Simulation summary

In7RhGeO8 (F-43m, No. 216), electrons; r2SCAN + SOC; peak thermoelectric power factor per relaxation time at room temperature: 1.7 ×10¹⁰ W/(m K² s); peak thermoelectric power factor per relaxation time at 600 K: 4.5 ×10¹⁰ W/(m K² s); peak thermoelectric power factor per relaxation time at 900 K: 8.1 ×10¹⁰ W/(m K² s)
chalcopyrite BeSiAs2, holes; r2SCAN + SOC; peak thermoelectric power factor per relaxation time at room temperature: 9.2 ×10¹⁰ W/(m K² s); peak thermoelectric power factor per relaxation time at 600 K: 33 ×10¹⁰ W/(m K² s); peak thermoelectric power factor per relaxation time at 900 K: 65 ×10¹⁰ W/(m K² s)
BaZn2Sb2 (Pnma, No. 62), electrons; HSE06 + SOC; peak thermoelectric power factor per relaxation time at room temperature: 4.0 ×10¹⁰ W/(m K² s); peak thermoelectric power factor per relaxation time at 600 K: 12 ×10¹⁰ W/(m K² s); peak thermoelectric power factor per relaxation time at 900 K: 23 ×10¹⁰ W/(m K² s)
Sr6TeSe3S2 (C2/m, No. 12), electrons; r2SCAN + SOC; peak thermoelectric power factor per relaxation time at room temperature: 10 ×10¹⁰ W/(m K² s); peak thermoelectric power factor per relaxation time at 600 K: 29 ×10¹⁰ W/(m K² s); peak thermoelectric power factor per relaxation time at 900 K: 49 ×10¹⁰ W/(m K² s)
NbAs2 (C2/m, No. 12), electrons; r2SCAN + SOC (remark: The undoped crystal's own electrons and holes change the coefficient by 10 μV/K or more up to 10²⁰ per cm³ at 300 K, up to 10²⁰ at 600 K and up to 10²⁰ at 900 K, and the second set's often at heavier doping and lower temperature too. Those values, of which some even have their sign reversed, hang on the overlap, and on giving electrons and holes the same relaxation time. r2SCAN can close a real gap. HSE06 gives these bands no gap); peak thermoelectric power factor per relaxation time at room temperature: 8.8 ×10¹⁰ W/(m K² s); peak thermoelectric power factor per relaxation time at 600 K: 24 ×10¹⁰ W/(m K² s); peak thermoelectric power factor per relaxation time at 900 K: 34 ×10¹⁰ W/(m K² s)
TeSe2 (R-3m, No. 166), holes; HSE06 + SOC; peak thermoelectric power factor per relaxation time at room temperature: 17 ×10¹⁰ W/(m K² s); peak thermoelectric power factor per relaxation time at 600 K: 34 ×10¹⁰ W/(m K² s); peak thermoelectric power factor per relaxation time at 900 K: 55 ×10¹⁰ W/(m K² s)
IrGa2 (Cmcm), holes; r2SCAN + SOC (remark: The undoped crystal's own electrons and holes change the coefficient by 10 μV/K or more up to 10²¹ per cm³ at 300 K, up to 10²¹ at 600 K and up to 10²¹ at 900 K, and the second set's often at heavier doping and lower temperature too. Those values hang on the overlap, and on giving electrons and holes the same relaxation time. HSE06 gives these bands no gap); peak thermoelectric power factor per relaxation time at room temperature: 0.029 ×10¹⁰ W/(m K² s); peak thermoelectric power factor per relaxation time at 600 K: 0.19 ×10¹⁰ W/(m K² s); peak thermoelectric power factor per relaxation time at 900 K: 0.61 ×10¹⁰ W/(m K² s)
AgMg2InTe4 (I-42m, No. 121), electrons; HSE06 + SOC; peak thermoelectric power factor per relaxation time at room temperature for a thermopower magnitude of 100 μV/K or more: 1.6 ×10¹⁰ W/(m K² s); peak thermoelectric power factor per relaxation time at 600 K for a thermopower magnitude of 100 μV/K or more: 11 ×10¹⁰ W/(m K² s)
c-HfO2, electrons; HSE06 + SOC; peak thermoelectric power factor per relaxation time at room temperature for a thermopower magnitude of 100 μV/K or more: 12 ×10¹⁰ W/(m K² s)
Tl2HgSiSe4 (I-42m, No. 121), electrons; r2SCAN + SOC (remark: The undoped crystal's own electrons and holes change the coefficient by 10 μV/K or more up to 10¹⁸ per cm³ at 900 K, and the second set's often at heavier doping and lower temperature too. Those values hang on the gap, and on giving electrons and holes the same relaxation time. r2SCAN usually makes a gap too narrow. HSE06 gives these bands a gap of 1.10 eV); peak thermoelectric power factor per relaxation time at room temperature for a thermopower magnitude of 100 μV/K or more: 4.5 ×10¹⁰ W/(m K² s)
C6H4Ag2N4 (P21/c), electrons; r2SCAN + SOC; peak thermoelectric power factor per relaxation time at room temperature: 6.7 ×10¹⁰ W/(m K² s); peak thermoelectric power factor per relaxation time at 600 K: 13 ×10¹⁰ W/(m K² s); peak thermoelectric power factor per relaxation time at 900 K: 18 ×10¹⁰ W/(m K² s)
PrBr3 (P63/m, No. 176), electrons; r2SCAN + SOC; peak thermoelectric power factor per relaxation time at room temperature: 7.5 ×10¹⁰ W/(m K² s); peak thermoelectric power factor per relaxation time at 600 K: 20 ×10¹⁰ W/(m K² s); peak thermoelectric power factor per relaxation time at 900 K: 31 ×10¹⁰ W/(m K² s)
YAgO2 (P63/mmc, No. 194), holes; r2SCAN + SOC; peak thermoelectric power factor per relaxation time at room temperature: 42 ×10¹⁰ W/(m K² s); peak thermoelectric power factor per relaxation time at 600 K: 62 ×10¹⁰ W/(m K² s); peak thermoelectric power factor per relaxation time at 900 K: 73 ×10¹⁰ W/(m K² s)
MgCuP (Pnma, No. 62), electrons; HSE06 + SOC; peak thermoelectric power factor per relaxation time at 900 K for a thermopower magnitude of 100 μV/K or more: 24 ×10¹⁰ W/(m K² s)
CaBiCuS3 (P21/m, No. 11), holes; HSE06 + SOC; peak thermoelectric power factor per relaxation time at room temperature: 15 ×10¹⁰ W/(m K² s); peak thermoelectric power factor per relaxation time at 600 K: 18 ×10¹⁰ W/(m K² s); peak thermoelectric power factor per relaxation time at 900 K: 20 ×10¹⁰ W/(m K² s)
La2Cu2O2TeSe (P4mm, No. 99), holes; r2SCAN + SOC; peak thermoelectric power factor per relaxation time at room temperature: 4.8 ×10¹⁰ W/(m K² s); peak thermoelectric power factor per relaxation time at 600 K: 16 ×10¹⁰ W/(m K² s); peak thermoelectric power factor per relaxation time at 900 K: 29 ×10¹⁰ W/(m K² s)